Simulation summary

DFT-PBEsol predicts that Sr2NiMoO6 (I4/m) has a magnetic moment per atom of 0.20 μB/atom. vdW-DF-cx gives SnCuO₃ (#155) (remark: doubtful: the run may have ended in a false, metastable or unconverged electronic or spin state) a magnetic moment per atom of 0.00 μB/atom.